DFT results

ordered Si1.5Ge0.5C3 [#8], +2.4% strain along the [100] axis, no transverse cell relaxation; r2SCAN; median energy of the optical transitions: 7.248 eV; energy relative to the unstrained cell: 9.931 meV/atom; uniaxial stress, positive in tension: 13.20 GPa
PbSnO3 [#12]; rev-vdW-DF2; median energy of the optical transitions: 5.986 eV; energy relative to the Fd-3m structure: -83.03 meV/atom